Calculated properties

W6B [Fmmm, orthorhombic]; DFT-r2SCAN; net moment 0.00 μB per atom
HfPt4Al [P4/mmm]; DFT-r2SCAN; net moment 0.00 μB per atom